r²SCAN+rVV10 run on α-cristobalite SiO2(101) surface with 4.9 single silanol groups per nm², band of the C-C stretch of CH bonded to two C and Hf (mixed with the rock of CH3 bonded to N; the lower in wavenumber of 2 such; one mode per cell) at the reacting site before the step O-Hf(C5H5)(NMe2)2* → O-HfH(C5H5)(NMe2)* + MeN=CH2 (earlier: HfCp(NMe2)3 binds at O-H and loses NMe2 as HNMe2), 1.6 nm² per periodic cell (remark: not checked against measurements) finished: IR intensity per cell from the dynamic dipole normal to the surface = 2.0 km/mol
r2SCAN run on V2N [P-31m], Pd migration by the vacancy mechanism, on V's site, paired with a vacancy of V, rich limits set by the pure elements or spontaneous vacancies, ignoring other compounds (remark: this method missed its lab check; diffusion in real samples may be far faster) finished: V-rich activation energy for diffusion via equilibrium vacancies = 5.05 eV, N-rich activation energy for diffusion via equilibrium vacancies = 3.41 eV
r2SCAN run on VAl3 (vanadium trialuminide) [I4/mmm], D0₂₂, uniaxial tension along [110], other stresses relaxed finished: true stress in tension at 1% strain = 2.99 GPa, true stress in tension at 2.5% strain = 7.03 GPa, true stress in tension at 5% strain = 12.6 GPa, true stress in tension at 7.5% strain = 17.0 GPa, true stress in tension at 10% strain = 20.4 GPa, true stress in tension at 12.5% strain = 22.8 GPa
r2SCAN run on zinc-blende gallium phosphide [F-43m], Ga self-interstitial, total magnetization (μB): 1 for q = +2, 0 for q = +1, metastable minimum for q = +1 (remark: such values missed their lab check) finished: 0 K emission peak width (FWHM) for capture of a CBM electron by the +2 charge state = 0.14 eV, emission FWHM at 0 K for hole capture in charge state +1 = 0.14 eV
r²SCAN on HSE06 geometries run on wurtzite aluminum nitride, substitutional O on the N site adjacent to substitutional Ca on the Al site, charge +1, spin 1/2, about C1 symmetry, nucleus: Ca with 4 N at 2.16 to 2.86 Å and 1 O at 2.20 Å, part of the defect, 2.22 Å from the atom with the most spin finished: eQV_zz/h for ⁴³Ca = -3.06 MHz, N↑ − N↓ in the atom's Voronoi cell = 0.048 electrons
LC-ωPBE-D3(BJ)/SMD//B3LYP-D4 run on Si–O bond cleavage in Si(OH)3-OTi(OH)3 (titanium silicate cluster model) by HF with H3O⁺ in aqueous solution, associative reaction path, 1 M etchant as a preformed complex, 3 added explicit waters (remark: this method missed its lab check; includes the metal's uptake of water; the metal may hold too few waters; forms with a further bridge, which can be much lower, were left out) finished: reactant-complex free energy at 25 °C, referenced to the free reactants = -20.7 kJ mol⁻¹, free energy of TS1 (Si–F formation with H transfer) relative to the isolated reactants at 25 °C = 13.1 kJ mol⁻¹, ΔGIM relative to the sum of the isolated reactants (adduct intermediate, T = 25 °C) = -24.8 kJ mol⁻¹, G(TS2) − G(separated reactants) for the Si–O bond-breaking step at 25 °C = -0.2 kJ mol⁻¹, ΔGPC relative to isolated reactants (T = 25 °C) = -18.4 kJ mol⁻¹
r2SCAN run on wurtzite BeO [P63mc], B on Be's site next to F on O's site, charge 0, atom: F with 3 Be at 1.66 to 1.72 Å, part of the defect finished: ground-state Bader charge of F = -0.93 e
r2SCAN run on a-Ga-Zn-O (cation ratio Ga:Zn = 1:1), Ga atom (bonded to 4 O; 3.88 Å from the defect) at an O vacancy (charge 0; the missing O was bonded to 3 Ga; nearest metals Ga at 1.6 Å, Ga at 1.7 Å, Ga at 2.4 Å, Zn at 3.0 Å and Zn at 3.4 Å) (remark: not checked against measurements; a learned potential made the glass; with the core hole its sign may differ) finished: initial-state Ga 1s core-level binding energy shift relative to the Ga average in the defect-free film = 0.36 eV, initial-state Ga 1s core-level binding energy shift relative to the same atom in the defect-free structure = 0.20 eV